DFT results

Calculations on WTi2VC4 (tungsten titanium vanadium carbide) [C2/m, no. 12] with PBEsol yield a frequency of the lowest Γ-point optical mode (negative values denote imaginary frequencies) of 161.5 cm⁻¹.
Calculations on LaPdAuIn intermetallic [R3m, no. 160] with PET-MAD-S 1.6 (machine-learned potential) yield a frequency of the lowest Γ-point optical mode (negative values denote imaginary frequencies) of 57.30 cm⁻¹.
With PET-MAD-S 1.6 (machine-learned potential), we obtain for Ra2SrPtO6 (radium strontium platinum oxide) [Fm-3m, no. 225] a frequency of the lowest Γ-point optical mode (negative values denote imaginary frequencies) of -76.00 cm⁻¹.
With PBEsol, we obtain for ZnAlSbTe [R3m, no. 160] a frequency of the lowest Γ-point optical mode (negative values denote imaginary frequencies) of 43.79 cm⁻¹.
With PET-OMat-S (machine-learned potential), we obtain for HfCoNiIn [F-43m] a frequency of the lowest Γ-point optical mode (negative values denote imaginary frequencies) of 147.6 cm⁻¹.
With PBEsol, we obtain for PdNi4S8 (palladium nickel sulfide) [F-43m, no. 216] a frequency of the lowest Γ-point optical mode (negative values denote imaginary frequencies) of 115.7 cm⁻¹.
With PBEsol, we obtain for SrCuGa2Al intermetallic [I-4m2, no. 119] a frequency of the lowest Γ-point optical mode (negative values denote imaginary frequencies) of 70.01 cm⁻¹.
Calculations on SrInAlTe4 [P4/nbm] with PBEsol yield a frequency of the lowest Γ-point optical mode (negative values denote imaginary frequencies) of 39.26 cm⁻¹.
Calculations on ScCo2ZnGe2 [P-3m1] with MACE-MPA-0 (machine-learned potential) yield a frequency of the lowest Γ-point optical mode (negative values denote imaginary frequencies) of 122.2 cm⁻¹.
Calculations on Pd3NiZn2 intermetallic [Cmmm, no. 65] with PBEsol yield a frequency of the lowest Γ-point optical mode (negative values denote imaginary frequencies) of 39.42 cm⁻¹.
Calculations on Pt2Pd5 intermetallic [C2/m, no. 12] with PBEsol yield a frequency of the lowest Γ-point optical mode (negative values denote imaginary frequencies) of 90.44 cm⁻¹.
With MACE-MPA-0 (machine-learned potential), we obtain for SrLa2SnO6 [P21/c] a frequency of the lowest Γ-point optical mode (negative values denote imaginary frequencies) of -28.23 cm⁻¹.
With PBEsol, we obtain for MgPdGa intermetallic [Pnma, no. 62] a frequency of the lowest Γ-point optical mode (negative values denote imaginary frequencies) of 67.05 cm⁻¹.
Calculations on Y2PtIn [P4/mmm] with PET-OMat-S (machine-learned potential) yield a frequency of the lowest Γ-point optical mode (negative values denote imaginary frequencies) of 64.96 cm⁻¹.
With MACE-MPA-0 (machine-learned potential), we obtain for ZnGa4As4S [R3m] a frequency of the lowest Γ-point optical mode (negative values denote imaginary frequencies) of 41.84 cm⁻¹.
Calculations on Y2IrSi2 (yttrium iridium silicide) [C2/m, no. 12] with PET-OMAD-S (machine-learned potential) yield a frequency of the lowest Γ-point optical mode (negative values denote imaginary frequencies) of 83.34 cm⁻¹.
Calculations on Sc2Se3 [P-3m1] with PET-OMAD-S+D3(BJ) (machine-learned potential) yield a frequency of the lowest Γ-point optical mode (negative values denote imaginary frequencies) of 72.18 cm⁻¹.
Calculations on YNi6Ge6 (yttrium nickel germanide) [P6/mmm, no. 191] with PBEsol yield a frequency of the lowest Γ-point optical mode (negative values denote imaginary frequencies) of 33.16 cm⁻¹.
With MACE-MPA-0 (machine-learned potential), we obtain for Ag2Cu5 intermetallic [R-3m, no. 166] a frequency of the lowest Γ-point optical mode (negative values denote imaginary frequencies) of 36.61 cm⁻¹.
With LDA, we obtain for WNi2Cu intermetallic [P4/mmm, no. 123] a frequency of the lowest Γ-point optical mode (negative values denote imaginary frequencies) of 143.2 cm⁻¹.
Calculations on ordered Cs0.5K0.5PtO2 [Amm2, no. 38] with MACE-MPA-0 (machine-learned potential) (remark: doubtful: it relaxed to a cell whose proportions differ from the given one's by over 8%) yield a frequency of the lowest Γ-point optical mode (negative values denote imaginary frequencies) of 42.75 cm⁻¹.
Calculations on ScNiAlN (scandium nickel aluminum nitride) [P4/nmm, no. 129] with PBEsol yield a frequency of the lowest Γ-point optical mode (negative values denote imaginary frequencies) of 127.1 cm⁻¹.
Calculations on TiNb2C (titanium niobium carbide) [P63/mmc, no. 194] with PBEsol yield a frequency of the lowest Γ-point optical mode (negative values denote imaginary frequencies) of -73.15 cm⁻¹.
With MACE-MPA-0 (machine-learned potential), we obtain for NbCoSi [P4/nmm] a frequency of the lowest Γ-point optical mode (negative values denote imaginary frequencies) of 117.5 cm⁻¹.
With PBEsol, we obtain for ordered Cd0.8Hg0.2S0.6Se0.4 [Imm2, no. 44] a frequency of the lowest Γ-point optical mode (negative values denote imaginary frequencies) of 26.93 cm⁻¹.
Calculations on ordered Mg0.8Zn0.2Ag [P4/mmm, no. 123] with PBEsol yield a frequency of the lowest Γ-point optical mode (negative values denote imaginary frequencies) of 55.15 cm⁻¹.
Calculations on VPt4Pd2 [C2/m] with SevenNet-0 (machine-learned potential) yield a frequency of the lowest Γ-point optical mode (negative values denote imaginary frequencies) of 61.61 cm⁻¹.
Calculations on Ti3RhPt2 [P4/mmm] with PBEsol yield a frequency of the lowest Γ-point optical mode (negative values denote imaginary frequencies) of 65.30 cm⁻¹.
With PBEsol, we obtain for CsAuTeSe2 [C2/c, no. 15] a frequency of the lowest Γ-point optical mode (negative values denote imaginary frequencies) of 16.21 cm⁻¹.
With MACE-MPA-0 (machine-learned potential), we obtain for CuNb2O6 [P-1] (remark: not the ground state) a frequency of the lowest Γ-point optical mode (negative values denote imaginary frequencies) of 111.6 cm⁻¹.
Calculations on Ti4GaGeN2 [P-6m2, no. 187] with PET-OMAD-S (machine-learned potential) yield a frequency of the lowest Γ-point optical mode (negative values denote imaginary frequencies) of 95.35 cm⁻¹.
With MACE-MPA-0 (machine-learned potential), we obtain for Fe6Ge2P [P-62m] a frequency of the lowest Γ-point optical mode (negative values denote imaginary frequencies) of 58.67 cm⁻¹.